DFT results

With PBE, we obtain for an AlIn2Sb3(11-20) slab (P3m1, trigonal) (9.1 Å film) an ionization potential of 4.51 eV.
With PBE, we obtain for Bi substituting for Ti in TiHfCN (P4/mmm) (1 in 8) a density of states within about 0.4 eV of the Fermi level of 0.277 states/eV per atom.
Calculations on substitutional Ga on the Pt site (site 2 of 4) in Ge3Ni4Pt4Si5 (Pm, monoclinic) (25% Ga) with optB86b-vdW yield a density of states within about 0.4 eV of the Fermi level of 0.341 states/eV per atom.
With r2SCAN, we obtain for an AuGaLi2(110) slab (F-43m, cubic) (8.7 Å film) a work function of 3.92 eV.
With LDA, we obtain for a Hg3Se2Te3Zn2(11-20) slab (R3m, rhombohedral) (4.5 Å film) an ionization potential of 5.59 eV.
With PBE, we obtain for AlNbO4 (Cmc2_1, orthorhombic) (remark: doubtful) a hole mass (harmonic mean over directions) of 1.364 m_e.
With PBEsol, we obtain for a FeMnPt(11-20) slab (P3m1, trigonal) (3.9 Å film) (remark: doubtful) a work function of 4.60 eV.
With r2SCAN, we obtain for B4HfMg (Immm, orthorhombic) a calculated band gap of 0.00 eV.
Calculations on neutral interstitial H in O6V2Zn (C2, monoclinic) (36-atom cell) with vdW-DF2 yield a net spin moment of the cell of 1 μB and a largest spin moment on one atom of 0.912 μB.
With PET-OMat-S (machine-learned potential), we obtain for an AlCuGa(110) slab (F-43m, cubic) (12.2 Å film) a surface energy of 1.07 J/m2.
Calculations on a neutral O vacancy defect (site 2 of 3) in BaO5Sr4 (Immm, orthorhombic) (30-atom cell, from the pure elements) with PBEsol yield a formation energy of 6.45 eV.
With PBE, we obtain for a neutral Si-on-C antisite (site 1 of 2) in Si6Sn3GeC2 (P3) (36-atom cell, from the pure elements) (remark: doubtful: it includes the strain energy of another functional's geometry) a formation energy of 0.62 eV.